Computed values

We ran r2SCAN+rVV10 on a freestanding (001)-oriented monoclinic ZrO<sub>2</sub> (P21/c) thin film with a thickness of 6 cation layers ((2×1) surface supercell, unpassivated, 2 Dy_Zr + 1 V_O per 54 Å², dopants in the central layers) (remark: not checked against measurements; includes the doped film's leaving its phase) and found that its ECN_av(Dy) is 6.8, its average bond length around dysprosium is 2.301 angstrom, its average atoms-in-molecules (AIM) charge on dysprosium is 2.12 e, its Dy–Dy nearest-neighbour separation is 6.23 angstrom, its shortest Dy–V_O distance is 2.33 angstrom and its mean bond-vector change far from the dopant atoms is 0.29 angstrom.